Computed values

A Zn atom (bonded to 4 O at 1.88 to 2.05 Å) in amorphous InGaZnO4 (defect-free, quenched sample 4) was studied in HSE06 on r2SCAN geometries (remark: such values missed their lab check; a learned potential made the glass), where its ⁶⁷Zn quadrupolar coupling constant C_Q equals -23.9 MHz.